Simulation summary

hybrid DFT (HSE06) run on YHf2N3 in P-3m1, +1% uniaxial strain along [0001] finished: V/N = 12.4 Å^3/atom
DFT (r2SCAN) run on CaCdCu4O6 in Pmm2, biaxial ε∥ = -1.5%, (100) plane (remark: doubtful: two programs disagree under PBEsol) finished: mean distance to the closest neighbouring atom = 1.926 Å, smallest first-neighbour distance of copper = 1.855 Å